Simulation summary

crystal & system & functional & remark & result \\
\hline
amorphous InGaZnO4 & nearest metal to an H on metal at an O vacancy holding one H (charge -1; with two electrons trapped on metals) & DFT (r2SCAN) & such values missed their lab check; a learned potential made the glass; most sites may ionize in a larger cell; some sites aren't minima in HSE06; some sites include a lasting rearrangement of the glass; most sites are probably less stable than at charge +1 & mean absolute ⁷¹Ga quadrupolar coupling constant C_Q over 24 sites where that atom is Ga 20.4 MHz; smallest absolute ⁷¹Ga NQCC (C_Q) across 24 sites where that atom is Ga 7.9 MHz; largest absolute ⁷¹Ga NQCC (C_Q) across 24 sites where that atom is Ga 36.3 MHz; SD (1σ) of absolute ⁷¹Ga C_Q values (24 Ga sites) 7.9 MHz; ⁷¹Ga mean absolute C_Q over 13 sites bonded to 3 O and 1 H 20.9 MHz; ⁷¹Ga mean absolute C_Q over 10 sites bonded to 4 O and 1 H 19.8 MHz \\
reaction Ru(C6H6)(tmm)* → Ru(C6H6)* + tmm* on Ru(0001) precovered with 10.1 O per nm² & 1.59 nm² cell, tmm: trimethylenemethane & RPBE//rev-vdW-DF2 & the path may rise further; only an estimate, as no saddle converged & E$_{a}$,app (from the gas-phase reactant) 1.05 eV \\
thermal ALD of Ni on Ni(111) from Ni(tmeda)Cl2, then NH3, then H2 & doses: 10 Pa for 2 s then 100 Pa for 10 s then 100 Pa for 10 s, with 5 s purges, tmeda: tetramethylethylenediamine & a mean-field microkinetic model on r2SCAN+rVV10//rev-vdW-DF2 (worse than guessing on published processes) & this model missed its lab check; the model has no sink for the precursor's carbon, so any that stays limits growth; the precursor may be bound too weakly, as this method favours another spin & T$_{low}$ of the atomic layer deposition window, scanned from 50 to 400 °C 275 °C \\
interstitial H in amorphous In-Ga-Zn oxide (In:Ga:Zn = 1:3:6) & mean over samples & HISS + transition-state theory with r2SCAN prefactors & a learned potential made the glass; the activation energy is too high, to judge by measurements & log10 of the defect diffusion coefficient in cm²/s for charge state +1 at 100 °C -17.9 \\